At the mTASK level, C9H4IN3S2 in P21/c shows an orientationally averaged effective hole mass (harmonic average) of 7.521 m_e.
At the TM level, Cs6AgAuSe2 in P-6m2 shows an orientationally averaged effective hole mass (harmonic average) of 2.293 m_e.
According to PBEsol, Ta2Na2Se3S in P3m1 (+2% (0001) biaxial strain) has an orientationally averaged effective hole mass (harmonic average) of 0.695 m_e, a strain energy per atom of 7.714 meV atom⁻¹ and a mean in-plane stress σ_∥ (positive = tensile) of 3.266 GPa.
At the mTASK level, CdPb3SSe3 in Imm2 (-1% strain applied along the [100] axis) shows an orientationally averaged effective hole mass (harmonic average) of 0.249 m_e.
At the PBEsol level, a sheet of Ge2SeTe (ε_xx = +3%, other strain components zero, x ∥ shortest lattice vector) (remark: doubtful) shows an orientationally averaged effective hole mass (harmonic average) of 0.201 m_e.
According to r²SCAN+D3(BJ), SrBi2O4 in C2/m (at 1 GPa) (remark: doubtful) has an orientationally averaged effective hole mass (harmonic average) of 1.654 m_e.
At the rVV10 level, C2H8IN in C2/m (at 3 GPa) (remark: doubtful) shows an orientationally averaged effective hole mass (harmonic average) of 2.694 m_e.
At the WC level, the sodium strontium selenide Na2SrSe2 in P-3m1 shows an orientationally averaged effective hole mass (harmonic average) of 1.315 m_e.
According to mBEEF, the thallium lead bromide Tl2PbBr4 in C2/m (uniaxially strained by -3.6% along [100], zero transverse strain) has an orientationally averaged effective hole mass (harmonic average) of 0.527 m_e.
At the PBEsol level, willemite-II Si3N4 ((001) biaxial strain, ε_∥ = +1.5%, ε_⊥ = 0) (remark: doubtful) shows an orientationally averaged effective hole mass (harmonic average) of 1.331 m_e.
At the r2SCAN level, wurtzite CdS in P6_3mc shows an orientationally averaged effective hole mass (harmonic average) of 0.423 m_e. Experiment gives it a hole mass of 0.8 m_e (density-of-states).
At the HLE16 level, the calcium aluminum telluride Ca2Al2Te5 in P-3m1 shows an orientationally averaged effective hole mass (harmonic average) of 0.694 m_e.